## tetragonal TiPtCu [P4/nmm]
hybrid DFT (HSE06) results
V/N: 15 Å3/atom

## cubic perovskite BaNbO3 [Pm-3m]
TM results
DOS within ~0.4 eV of EF: 0.258 states/eV per atom

## orthorhombic Ga2Al3P4As [Imm2], ε_biax = +2.4% in the (010) plane
DFT (r2SCAN) results
remark: without LO-TO splitting
ω_max(Γ): 454 cm⁻¹

## YAsTe [P4/nmm]
vdW-DF2 results
V/N: 28 Å3/atom